{"formula": "nickel monophosphide (NiP)", "sg": "Pbca, #61", "case": "(010) facet, t_film = 10.3 Å", "xc": "DFT-PBEsol", "surface energy [J/m²]": 1.09}
{"formula": "(110) Li4BaN2 surface", "sg": "I41/amd, #141", "case": "t_film = 5.4 Å", "xc": "PET-OMAD-S (machine-learned potential)", "surface energy [J/m²]": 0.91}
{"formula": "(110) CsCl-type iron monoaluminide surface", "case": "t_film = 8.0 Å", "xc": "DFT-PBE", "remark": "doubtful: it includes the strain energy of another functional's geometry", "surface energy [J/m²]": 1.93}
{"formula": "(110) NaCl-type cesium iodide surface", "case": "t_film = 10.8 Å", "xc": "SCAN", "remark": "doubtful: it includes the strain energy of another functional's geometry", "surface energy [J/m²]": 0.17}